| compound | space group | method | surface energy [J/m2] |
|---|---|---|---|
| Fe6CoAl(01-12) slab | R-3m | r2SCAN | 2.60 |